Simulation summary

Compound; Space group; Theory; Average distance between Y and its 6 nearest neighbours [Å]
yttrium scandium nitride Y2Sc5N7; C2/m; GGA-PBEsol; 2.351